First-principles data

Within ωB97M-V//r2SCAN+rVV10, RuO4 adsorbed on fluorinated bixbyite In2O3(111), with 3.4 bridging F per nm² (coverage 0.56 per nm², intact) (remark: not checked against measurements) is found to have an adsorption energy (negative if bound) of -0.81 eV. The (V_Al–B_Al) defect complex in w-AlN (defect charge -3, C1 point symmetry) was studied in PBEsol at r2SCAN's lattice (remark: the structure may be metastable in r2SCAN), where its bond length B-N (the shortest at the defect) equals 1.516 Å.